Calculated properties

bare C54-TiSi2(001), surface Si atom (bonded to Si and Ti, and to N and Co of the adsorbate; 0.3 Å above the adsorbate-free surface's top heavy atom) beside reacted Co(CO)3(NO) (split into C3CoO3 (on Si and Ti), N (on Si and Ti) and O (on Si and Ti)), coverage 0.64 per nm²; r²SCAN ΔSCF on r²SCAN+rVV10 geometries (remark: its lab check passed, but had no case like this; the thin slab distorts; the surface is metastable, as it has a lower form; other products may be lower); binding energy of the Si 2p3/2 photoemission line (zero at the Fermi level, calibrated using one measured line): 100.14 eV; Si 2p3/2 relative binding energy (substrate line set to zero): 1.17 eV; initial-state component of the Si 2p3/2 binding energy shift with respect to the substrate line: 1.08 eV; relaxation contribution to the Si 2p3/2 chemical shift with respect to the substrate peak: 0.09 eV
V_O near an interface of Hf₀.₅Zr₀.₅O₂/SiO₂/Si(001), 4.6 Å into the amorphous Hf0.5Zr0.5O2 from interface 2, the first interface of SiO2 with Hf0.5Zr0.5O2, at a site bonded to 2 Hf + 1 Zr, Fermi level at the VBM of Si, against O2 molecules; HSE06 hybrid DFT (remark: one site in one model; not converged with the cell's size; not checked against measurements); formation energy of the defect with charge q = +1: 4.71 eV
antipolar orthorhombic (Pbca) HfO2 with N on 1.56% of the anion sites and F on 1.56% of the anion sites, stress-free, Hf32O62NF cell; r²SCAN+rVV10; cell volume divided by the number of cation sites: 32.97 Å3
C (space group Fd-3m), Al on C's site next to a vacancy of C, charge 0, spin 1/2, about Cs symmetry, nucleus: C with 3 C at 1.50 to 1.52 Å and 1 Al at 2.02 Å, 3.0 Å from the atom with the most spin, mean of 2 alike; DD-PBE0 on HSE06 geometries; isotropic ¹³C hyperfine coupling constant: -14.3 MHz; ¹³C anisotropic hyperfine parameter b (A∥ = a + 2b): -7.17 MHz; Voronoi atomic spin population ρ: -0.060 electrons